cubic yttrium boride (YB$_6$) (Pm-3m), N$_{\mathrm{i}}^{0}$ defect, 28-atom cell, Y-rich by optB88-vdW (remark: doubtful: it includes the strain energy of another functional's geometry) -> defect formation energy 0.65 eV
trigonal palladium silicide (Pd$_2$Si) (P31m), Pd$_{\mathrm{Si}}^{0}$ defect (site 2 of 2), 27-atom cell, Pd-rich by r2SCAN+rVV10 (remark: doubtful: it includes the strain energy of another functional's geometry) -> defect formation energy 2.18 eV
monoclinic W$_4$SeTe$_7$ (Cm), O$_{\mathrm{i}}^{0}$ defect, 24-atom cell, from the pure elements by vdW-DF-cx (remark: doubtful: it includes the strain energy of another functional's geometry) -> defect formation energy -1.31 eV
trigonal MoWSe$_2$Te$_2$ (P3m1), V$_{\mathrm{Mo}}^{0}$ defect, 24-atom cell, from the pure elements by DFT (LDA) (remark: doubtful: it includes the strain energy of another functional's geometry) -> defect formation energy 3.97 eV
trigonal indium gallium aluminum nitride (InGa$_4$AlN$_6$) (P3m1), In$_{\mathrm{Ga}}^{0}$ defect (site 3 of 4), 36-atom cell, from the pure elements by SevenNet-0 (machine-learned potential) -> defect formation energy 1.36 eV
monoclinic intermetallic RuRhAl$_2$ (Pm), V$_{\mathrm{Ru}}^{0}$ defect (site 1 of 3), 24-atom cell, from the pure elements by DFT-PBE -> defect formation energy 1.32 eV
rhombohedral intermetallic RuCuAl$_4$ (R-3m), Cu$_{\mathrm{Ru}}^{0}$ defect, 24-atom cell, from the pure elements by PET-OMAD-S (machine-learned potential) -> defect formation energy 0.20 eV
trigonal tantalum tungsten molybdenum nitride (TaWMoN$_3$) (P3m1), V$_{\mathrm{W}}^{0}$ defect, 24-atom cell, from the pure elements by DFT-PBEsol -> defect formation energy -0.78 eV
monoclinic YLiO$_2$ (P2$_1$/c), Li$_{\mathrm{Y}}^{0}$ defect, 32-atom cell, from the pure elements by SCAN (remark: doubtful: it includes the strain energy of another functional's geometry) -> defect formation energy 9.42 eV
Cd3Hg2S5 (R3m), neutral Cd vacancy (site 3 of 3), 30-atom cell, from the pure elements by r2SCAN+D4 (remark: doubtful: it includes the strain energy of another functional's geometry) -> defect formation energy 4.31 eV
CoNiSi4 (R-3m), neutral Si vacancy (10-fold site), 24-atom cell, from the pure elements by SevenNet-0 (machine-learned potential) -> defect formation energy 0.81 eV
orthorhombic lead tin oxide (PbSn$_3$O$_8$) (Cmmm), V$_{\mathrm{Sn}}^{0}$ defect (site 1 of 2), 24-atom cell, from the pure elements by SevenNet-l3i5 (machine-learned potential) -> defect formation energy 11.39 eV
alpha-Ga$_4$GeO$_8$, V$_{\mathrm{O}}^{0}$ defect (next to 2 Ga and 1 Ge), 26-atom cell, from the pure elements by DFT-PBEsol (remark: doubtful: it includes the strain energy of another functional's geometry) -> defect formation energy 4.46 eV
cubic Hf$_4$C$_3$N (Pm-3m), V$_{\mathrm{N}}^{0}$ defect, 32-atom cell, from the pure elements by DFT-PBE -> defect formation energy 3.78 eV
tetragonal zirconium hafnium oxide (ZrHfO$_4$) (P-4m2), V$_{\mathrm{Hf}}^{0}$ defect, 24-atom cell, from the pure elements by DFT-PBEsol -> defect formation energy 16.61 eV
Ba2SrTi3O9 (P4mm), neutral O vacancy (site 4 of 6), 30-atom cell, from the pure elements by SevenNet-l3i5 (machine-learned potential) -> defect formation energy 4.94 eV
trigonal Mo$_2$Se$_3$Te (P3m1), V$_{\mathrm{Mo}}^{0}$ defect (next to 3 Se and 3 Te), 24-atom cell, from the pure elements by PET-OMat-S+D3(BJ) (machine-learned potential) -> defect formation energy 3.54 eV
PbZr3O4F6 (Fm-3m), neutral Zr vacancy, 28-atom cell, from the pure elements by DFT-PBE (remark: doubtful: it includes the strain energy of another functional's geometry) -> defect formation energy 16.41 eV
trigonal Ga$_3$PAs$_2$ (P3m1), Ga$_{\mathrm{i}}^{0}$ defect, 24-atom cell, from the pure elements by r2SCAN+D3(BJ) (remark: doubtful: it includes the strain energy of another functional's geometry) -> defect formation energy 3.61 eV
WC-type TaC (P-6m2), neutral C vacancy, 36-atom cell, Ta-rich by PET-MAD-S 1.6 (machine-learned potential) -> defect formation energy 0.56 eV
trigonal cesium lithium gallium fluoride (Cs$_2$LiGaF$_6$) (P-3m1), V$_{\mathrm{Cs}}^{0}$ defect, 30-atom cell, from the pure elements by SevenNet-l3i5+D3(BJ) (machine-learned potential) -> defect formation energy 5.15 eV
α-quartz SiO$_2$ (P3$_1$21), Li$_{\mathrm{i}}^{0}$ defect, 27-atom cell, Si-rich by revPBE+D3(BJ) (remark: doubtful: it includes the strain energy of another functional's geometry) -> defect formation energy 1.33 eV
CuAl2S4, neutral Cu vacancy in a sheet, 28-atom cell, from the pure elements by PET-OMat-S (machine-learned potential) -> defect formation energy 0.01 eV
Hg3SeTe2 (P3m1), neutral Hg-on-Te antisite (site 2 of 2), 24-atom cell, from the pure elements by DFT-PBEsol -> defect formation energy 1.35 eV
Sc2Ge2Te5 (P-3m1), neutral Ge-on-Sc antisite, 36-atom cell, from the pure elements by SevenNet-l3i5 (machine-learned potential) (remark: doubtful: it includes the strain energy of another functional's geometry) -> defect formation energy 2.59 eV
GeSi3O8 (Cmmm), neutral Si vacancy (site 2 of 2), 24-atom cell, from the pure elements by AM05 (remark: doubtful: it includes the strain energy of another functional's geometry) -> defect formation energy 13.92 eV
trigonal Cd$_4$SSe$_3$ (P3m1), V$_{\mathrm{S}}^{0}$ defect, 32-atom cell, from the pure elements by DFT-r2SCAN -> defect formation energy 3.02 eV
monoclinic tantalum niobium nitride (TaNbN$_2$) (Cm), V$_{\mathrm{Ta}}^{0}$ defect (3-fold site), 24-atom cell, from the pure elements by DFT-r2SCAN (remark: doubtful: it includes the strain energy of another functional's geometry) -> defect formation energy 4.79 eV
hexagonal MoWS$_2$Se$_2$ (P-6m2), Mo$_{\mathrm{S}}^{0}$ defect, 24-atom cell, from the pure elements by rev-vdW-DF2 -> defect formation energy 5.44 eV
tetragonal intermetallic W$_2$PtCuAl$_8$ (P4/mmm), V$_{\mathrm{W}}^{0}$ defect (next to 8 Al and 2 Pt), 24-atom cell, from the pure elements by PW91 (remark: doubtful: it includes the strain energy of another functional's geometry) -> defect formation energy 2.11 eV
In2GeSiO7 (Cm), neutral O vacancy (site 5 of 5), 33-atom cell, from the pure elements by PBE+D3(BJ) (remark: doubtful: it includes the strain energy of another functional's geometry) -> defect formation energy 5.03 eV
trigonal lanthanum yttrium oxide (La$_3$YO$_6$) (P3m1), V$_{\mathrm{O}}^{0}$ defect (site 5 of 6), 30-atom cell, from the pure elements by SevenNet-l3i5 (machine-learned potential) -> defect formation energy 6.51 eV